* gas-phase reaction SiH3Cl → SiH2Cl + H: ωB97M-V//PBE0-D3(BJ) in PySCF ΔH_diss(298 K) of the bond 386.0 kJ/mol
* the gas-phase reaction LaCl3(NCMe) → LaCl3 + MeCN, NCMe: acetonitrile: r2SCAN-D4//PBE0-D3(BJ) (remark: not checked against measurements) ΔH_diss(298 K) of the bond 101.5 kJ/mol
* the gas-phase reaction S(OMe)2 → S(OMe) + OMe: ωB97M-V//PBE0-D3(BJ) (remark: not checked against measurements) ΔH_diss(298 K) of the bond 264.2 kJ/mol, ΔG_rxn at 298 K and 1 bar 213 kJ/mol, ΔG_rxn at 500 K and 1 bar 177 kJ/mol, ΔG_rxn at 700 K and 1 bar 142 kJ/mol
* gas-phase reaction GaH2(NMe2) → GaH(NMe2) + H: ωB97M-V//PBE0-D3(BJ) (remark: not checked against measurements) ΔH_diss(298 K) of the bond 344.7 kJ/mol, ΔG_rxn at 298 K and 1 bar 308 kJ/mol, ΔG_rxn at 500 K and 1 bar 282 kJ/mol, ΔG_rxn at 700 K and 1 bar 256 kJ/mol
* the gas-phase reaction Hf(CF3)(NMe2)3 → Hf(NMe2)3 + CF3: PBE0-D3(BJ) (remark: not checked against measurements) ΔH_diss(298 K) of the bond 337.5 kJ/mol, entropy change of the reaction at 298 K and 1 bar 183 J/(mol K)
* gas-phase reaction GeCl2(OH)2 → GeCl2(OH) + OH: CCSD(T)//PBE0-D3(BJ) (remark: not checked against measurements) ΔH_diss(298 K) of the bond 425.6 kJ/mol
* gas-phase reaction GeH2 → GeH + H: PBE0-D3(BJ) ΔH_diss(298 K) of the bond 277.9 kJ/mol, entropy change of the reaction at 298 K and 1 bar 100 J/(mol K)
* gas-phase reaction HfMeCl3 → HfMeCl2 + Cl: PBE0-D3(BJ) (remark: not checked against measurements) ΔH_diss(298 K) of the bond 517.6 kJ/mol, entropy change of the reaction at 298 K and 1 bar 154 J/(mol K)
* the gas-phase reaction ReCl → Re + Cl: CCSD(T)//PBE0-D3(BJ) (remark: a ground state's spin is unsure) ΔH_diss(298 K) of the bond 284.9 kJ/mol
* the gas-phase reaction ZnH2 → ZnH + H: ωB97M(2)//PBE0-D3(BJ) ΔH_diss(298 K) of the bond 332.9 kJ/mol
* gas-phase reaction Ag(MeCp) → Ag + MeCp: ωB97M-V//PBE0-D3(BJ) (remark: not checked against measurements) ΔH_diss(298 K) of the bond 138.9 kJ/mol, ΔG_rxn at 298 K and 1 bar 103 kJ/mol, ΔG_rxn at 500 K and 1 bar 77 kJ/mol, ΔG_rxn at 700 K and 1 bar 51 kJ/mol
* gas-phase reaction Pt(dmap)2 → Pt(dmap) + dmap, dmap: 1-dimethylamino-2-propoxo: r2SCAN-D4//PBE0-D3(BJ) (remark: not checked against measurements) ΔH_diss(298 K) of the bond 487.6 kJ/mol
* gas-phase reaction Ta(NtBu)Et3 → Ta(NtBu)Et2 + Et: ωB97M-V//PBE0-D3(BJ) ΔH_diss(298 K) of the bond 310.8 kJ/mol, ΔG_rxn at 298 K and 1 bar 258 kJ/mol, ΔG_rxn at 500 K and 1 bar 220 kJ/mol, ΔG_rxn at 700 K and 1 bar 182 kJ/mol
* gas-phase reaction In(CH2SiMe3)Cl2 → InCl2 + CH2SiMe3: CCSD(T)//PBE0-D3(BJ) (remark: not checked against measurements) ΔH_diss(298 K) of the bond 273.6 kJ/mol
* gas-phase reaction AsCl → As + Cl: PBE0-D3(BJ) ΔH_diss(298 K) of the bond 315.2 kJ/mol, entropy change of the reaction at 298 K and 1 bar 91 J/(mol K)
* gas-phase reaction SnCl3(O2CH) → SnCl3 + O2CH: PBE0-D3(BJ) (remark: not checked against measurements) ΔH_diss(298 K) of the bond 323.7 kJ/mol, entropy change of the reaction at 298 K and 1 bar 181 J/(mol K)
* gas-phase reaction Ga(allyl) → Ga + allyl: ωB97M(2)//PBE0-D3(BJ) (remark: not checked against measurements) ΔH_diss(298 K) of the bond 227.0 kJ/mol
* gas-phase reaction MoF5(OEt) → MoF5 + OEt: ωB97M-V//PBE0-D3(BJ) (remark: not checked against measurements; unsure, as CCSD(T) disagrees) ΔH_diss(298 K) of the bond 244.2 kJ/mol, ΔG_rxn at 298 K and 1 bar 185 kJ/mol, ΔG_rxn at 500 K and 1 bar 144 kJ/mol, ΔG_rxn at 700 K and 1 bar 104 kJ/mol
* gas-phase reaction NbCl4(NMe2) → NbCl4 + NMe2: r2SCAN-D4//PBE0-D3(BJ) (remark: not checked against measurements) ΔH_diss(298 K) of the bond 239.8 kJ/mol
* gas-phase reaction BH2F → BHF + H: CCSD(T)//PBE0-D3(BJ) (remark: not checked against measurements) ΔH_diss(298 K) of the bond 438.0 kJ/mol
* gas-phase reaction Zn(iPr)2 → Zn(iPr) + iPr: r2SCAN-D4//PBE0-D3(BJ) (remark: the same calculation in ωB97M-V missed its lab check) ΔH_diss(298 K) of the bond 221.0 kJ/mol
* gas-phase reaction Cr(dmp)3 → Cr(dmp)2 + dmp, dmp: 3-dimethylaminopropyl: ωB97M(2)//PBE0-D3(BJ) (remark: not checked against measurements) ΔH_diss(298 K) of the bond 172.2 kJ/mol
* gas-phase reaction Zr(NMe2)3(OEt) → Zr(NMe2)3 + OEt: ωB97M(2)//PBE0-D3(BJ) (remark: not checked against measurements) ΔH_diss(298 K) of the bond 485.3 kJ/mol
* the gas-phase reaction Co(hfac)2 → Co(hfac) + hfac, hfac: hexafluoroacetylacetonato: r2SCAN-D4//PBE0-D3(BJ) (remark: not checked against measurements) ΔH_diss(298 K) of the bond 441.9 kJ/mol